Calculated properties

formula	system	method	remark	result
clean MgO(100) slab	surface Mg atom (bonded to 5 O, and to Br of the adsorbate; 0.1 Å above the adsorbate-free surface's top heavy atom) beside reacted HBr (split into Br (on Mg) and H (on O)), surface concentration Γ = 0.71 nm⁻²	HSE06 ΔSCF on r²SCAN+rVV10 geometries	its lab check passed, but had no case like this; its calibration, in a metal, may not carry over; other products may be lower	Mg 2p3/2 core-level binding energy (CLBE, from the surface's pre-adsorption vacuum level, aligned to one measured peak) 53.89 eV
hydroxyl-terminated α-Al₂O₃(0001) at a bridging OH coverage of 15.3 nm⁻²	Mg atom (bonded to 5 C, and to 2 O of the surface) of intact adsorbed MgCp2, surface concentration Γ = 0.73 nm⁻²	PBEsol ΔSCF on r²SCAN+rVV10 geometries	its lab check passed, but had no case like this; partly dissociated, with a bond stretched by over 18%; its calibration, in a metal, may not carry over	Mg 2p3/2 core-level binding energy (CLBE, from the surface's pre-adsorption vacuum level, aligned to one measured peak) 54.94 eV
bare amorphous InGaZnO4	Mg atom (bonded to 2 C, and to 2 O of the surface) of intact adsorbed MgCp2, coverage 0.86 per nm²	HSE06 ΔSCF on r²SCAN+rVV10 geometries	its lab check passed, but had no case like this; one small patch, and a learned potential made the glass; partly dissociated, with a bond stretched by over 18%; its calibration, in a metal, may not carry over; at best metastable, as a reacted form is lower	Mg 2p3/2 core-level binding energy (CLBE, from the surface's pre-adsorption vacuum level, aligned to one measured peak) 56.30 eV
H-covered Si(100)-p(2×1) with all dimers doubly occupied (one H per dimer Si)	Mg atom (in C5H5Mg; bonded to 5 C, and to Si of the surface) of the adsorbed product of the step Si-H* + MgCp2 → Si-Mg(C5H5)* + CpH, surface concentration Γ = 0.85 nm⁻²	r²SCAN ΔSCF on r²SCAN+rVV10 geometries	its lab check passed, but had no case like this; its calibration, in a metal, may not carry over; the product may have lower forms	Mg 2p3/2 core-level binding energy (CLBE, from the surface's pre-adsorption vacuum level, aligned to one measured peak) 55.37 eV
α-cristobalite SiO₂(101) slab with single (Q3) silanols at a coverage of 4.9 nm⁻²	Mg atom (in Cl3HfMgO; bonded to O, and to 4 O of the surface) of the adsorbed product of the step Mg-O-H* + HfCl4 → Mg-O-HfCl3* + HCl (earlier: MgCp2 binds at O-H and loses Cp as CpH, then H2O replaces the grafted group's Cp with OH, releasing CpH), surface concentration Γ = 0.61 nm⁻²	r²SCAN ΔSCF on r²SCAN+rVV10 geometries	its lab check passed, but had no case like this; its calibration, in a metal, may not carry over; the product may have lower forms	Mg 2p3/2 core-level binding energy (CLBE, from the surface's pre-adsorption vacuum level, aligned to one measured peak) 56.48 eV
bare NiSi(010), in the setting Pnma, whose b is the shortest axis	Mg atom (bonded to 5 C, and to 2 Ni and Si of the surface) of intact adsorbed MgCp2, coverage 0.89 per nm²	RPBE ΔSCF on r²SCAN+rVV10 geometries	its lab check passed, but had no case like this; the thin slab distorts; the surface is metastable, as it has a lower form; partly dissociated, with a bond stretched by over 18%; its calibration, in a metal, may not carry over; at best metastable, as a reacted form is lower	Mg 2p3/2 core-level binding energy relative to E_F (calibrated against one experimental peak) 50.43 eV